Simulation summary

NHN(ads) → NH(ads) + N(ads) on the Cu(111) surface by harmonic transition-state theory on r2SCAN+rVV10//rev-vdW-DF2 (remark: the same calculation in rev-vdW-DF2 missed its lab check on barriers) -> base-10 logarithm of the forward reaction rate constant in s⁻¹ at 200 °C 1.2, base-10 logarithm of the forward reaction rate constant in s⁻¹ at 300 °C 3.1, base-10 logarithm of the forward reaction rate constant in s⁻¹ at 400 °C 4.4, log10 of the reverse rate constant in s⁻¹ at 300 °C, per site at unit coverages 0.9
clean Mo(110), reaction [C5H7O2]* + MoO2Br2 → Br* + [C5H7O2]MoO2Br* at a full inhibitor layer of acetylacetone (enol) (bound by Hacac → C5H7O2* + ½ H2; 3.3 per nm²), 1.54 nm² cell by optB88-vdW//r2SCAN+rVV10 (remark: not checked against measurements; from a constrained structure, not a true saddle; the true top may be higher) -> apparent activation energy relative to the separated reactants 0.41 eV